Computed values

Q: What does r²SCAN give for the (Oᵢ–P(Ge)) defect complex in diamond-cubic germanium in Fd3̄m, no. 227 (at the measured lattice, charge +1, Cs symmetry, local vibrational mode: the highest of 4, shared by the defect's O and P)?
A: The kinetic energy distribution (KED) fraction for the O atom in the defect is 0.76, the kinetic energy distribution (KED) fraction for the P atom in the defect is 0.23 and the angle between ⟨111⟩ and the displacement of the defect O atom is 7 deg.

Task: estimate the DD-PBE0 result for O interstitial defect in amorphous In₂O₃ (at a site where it rests at charge 0 as a peroxide ion, with O bonded to In at 2.15 Å, In at 2.40 Å, and O bonded to In at 2.20 Å, In at 2.23 Å, In at 2.26 Å, Fermi level at the conduction band minimum, against ½O2) (remark: a learned potential made the glass; not checked against measurements, and a related check on crystals missed; one site in one model).
Answer: formation energy of the defect in the -2 charge state -0.59 eV

Task: estimate the rev-vdW-DF2//r2SCAN+rVV10 result for the reaction GeCl3* + H* → GeCl2* + HCl(g) (elimination from an adsorbed fragment; the group's Cl leaves with the other site's H) at the two atoms of one dimer (Si-GeCl3 and Si-H) on silicon (001)-2x1 passivated with hydrogen except at the sites involved (2.36 nm² cell) (remark: not checked against measurements).
Answer: ΔE_rxn,sep at the best site found 1.95 eV

Task: estimate the PBE0-D3(BJ)/SMD//B3LYP-D4 result for Ge–Si bond cleavage in GeH₂(SiH₃)-SiH₃ (a cluster model of SiGe) by F⁻ in aqueous solution (4 further explicit waters, etchant at 1 mol/L, direct path with no adduct) (remark: this method missed its lab check; the change with temperature is unreliable; ωB97M-V's barriers for Ge and SiGe are far above those from measured etch rates).
Answer: log10 of the Eyring rate constant per bond (s⁻¹) at 80 °C and 1 M etchant -14.1

Task: estimate the r²SCAN result for C on O's site next to interstitial Ga in beta-Ga2O3 in C2/m (charge +3, at a 3-fold site of O, C1 symmetry, local vibrational mode: the only one found about its light atoms).
Answer: kinetic energy distribution (KED) fraction for the C atom in the defect 0.83, mode KE fraction on one Ga (1.89 Å from defect C) 0.05 and fractional contribution to the kinetic energy of the mode from one oxygen atom located 1.55 Å from the defect carbon 0.03

Task: estimate the rev-vdW-DF2 result for CH3CH2CH3 adsorbed on Al-terminated Ni2Al3(10-11).
Answer: change in zero-point energy upon adsorption -0.01 eV, Bader net charge Q_ads -0.08 e, adsorption-induced work function change at a coverage of one adsorbate per 1.21 nm² -0.21 eV and upper end of the adsorbate's harmonic vibrational spectrum 2996 cm⁻¹

Q: What does HISS give for the (Va(N)–Ge(Al)) defect complex in w-aluminum nitride (net spin 0 μB at charge 0 and 1 μB at charge -1, in a metastable form at charge 0) (remark: one charge is never the lowest (negative U); such values missed their lab check)?
A: The Franck–Condon relaxation energy in charge state 0 after a vertical transition from charge state -1 is 0.85 eV, the Huang–Rhys factor for lattice relaxation after the charge-state change -1 → 0, evaluated in charge state 0 is 16, the effective phonon energy at charge 0, 0/-1 configuration coordinate is 47 meV, the Franck–Condon relaxation energy in charge state -1 after a vertical transition from charge state 0 is 0.84 eV, the Huang–Rhys factor for lattice relaxation after the charge-state change 0 → -1, evaluated in charge state -1 is 15 and the effective phonon energy at charge -1, 0/-1 configuration coordinate is 48 meV.

Q: What does binary-encounter-Bethe (BEB) theory on Hartree-Fock orbitals with an ωB97M-V threshold give for gaseous SbH2(NMe2) (name: (dimethylamido)dihydridoantimony) (remark: not checked against measurements)?
A: The total electron-impact ionization cross section at 10 eV is 0.445 Å².

Task: estimate the r2SCAN+rVV10 result for β-Si3N4(10-10) with 4.5 NH2 and 4.5 NH per nm², after replacing 0.8 NH2 per nm² by Br (1.32 nm² cell).
Answer: mean net atomic charge (Bader) of added Br with 1 Si neighbors -0.76 e and ⟨d(Br–Si)⟩ for added Br bonded to 1 Si 2.304 Å

Task: estimate the TASK on r2SCAN geometries result for heavily Mn-doped In₂O₃ (Ia-3) with 3.12% substitution on the In sublattice (9.5×10²⁰ cm⁻³) (periodic array of neutral dopants, site beside 6 O, at the undoped r2SCAN lattice, site symmetry 2, no spin-orbit coupling) (remark: not checked against measurements; another form is close in energy, and other methods may prefer it).
Answer: ΔE_VBM (doped − undoped, lowest sublevel, maj. spin) -0.045 eV, share of the majority-spin VBM spectral weight carried by the lowest split level 12 %, energy shift on doping of the second-lowest component of the split valence band maximum in the majority-spin channel 0.010 eV, 2nd-lowest Ev sublevel spectral weight (majority spin) 62 %, shift on doping of the third level from the bottom of the split valence band edge, spin majority 0.175 eV and spectral weight of the third-lowest VBM-derived level (majority spin) 18 %

Task: estimate the PBEsol on r2SCAN geometries result for Bi diffusion via vacancies in NbAl₃ (niobium trialuminide) in I4/mmm, no. 139 (on Al's site, paired with a vacancy of Al) (remark: the same calculation in r2SCAN missed its lab check).
Answer: diffusion activation energy at constant vacancy concentration 0.21 eV

Task: estimate the r2SCAN+rVV10 result for the reaction Sr-O + HF → Sr-F + H-O of one molecule with one Sr-O bond in amorphous SrTiO3 (at one 2.65 Å bond picked as typical, with the attacked Sr bonded to 7 O, and the leaving O to 1 Ti and 3 Sr at angles of 101°, 116° and 125° to the bond) (remark: this method missed its lab check on reaction energies; a learned potential made the glass; other bonds change too; the search is unsure in glasses with a metal; the molecule falls apart with no barrier).
Answer: Gibbs free energy of reaction at 25 °C with each gas at 1 bar -0.54 eV, Gibbs free energy of reaction at 400 °C with each gas at 1 bar 0.05 eV and Gibbs free energy of reaction at 900 °C with each gas at 1 bar 0.81 eV

Task: estimate the r2SCAN on HSE06 geometries result for Os(Ti) in rutile titanium dioxide (charge +3, spin 1/2, about D2h symmetry, nucleus: O with 3 Ti at 1.93 to 2.00 Å, 3.5 Å from the atom with the most spin, mean of 4 alike) (remark: in a test radical the isotropic part was over 25% off the all-electron value).
Answer: ¹⁷O hyperfine coupling (Axx + Ayy + Azz)/3 -0.18 MHz and anisotropic ¹⁷O hyperfine coupling constant b (A∥ = a + 2b) -0.75 MHz

Task: estimate the HISS result for a-La₂O₃/a-HfO₂ interface with a nearby oxygen vacancy (4.3 Å into the amorphous HfO2 from interface 1, at a site bonded to 3 Hf) (remark: one site in one model; a nearby site is lower; a lower state of another sort isn't counted; includes a wider rearrangement of the stack; a lower structure may be missing; the same calculation in HSE06 missed its lab check).
Answer: effective correlation energy U_eff at charge state +1 0.65 eV

Q: What does optB86b-vdW on r2SCAN geometries give for Naᵢ in RhSi (rhodium silicide) in Pnma, no. 62 (remark: not checked against measurements; it pushes an atom of Si off its site)?
A: The solution energy of Na relative to bulk Na is 4.35 eV.

Q: What does RPBE give for Al interface diffusion at the Mo(110) ∥ TiN(111) CSL interface (Ti termination) (matched at 14:13 surface cells, rotated by 0.8°, TiN strained by 0.2% and -2.7%) (remark: the same calculation in r2SCAN missed its lab check; an idealized interface; may depend on the cell's width)?
A: The activation energy difference relative to bulk diffusion, along the easiest direction is -0.28 eV and the Qgb − Qv + E_seg (minimum over directions, E_seg < 0 for segregation) is -0.40 eV.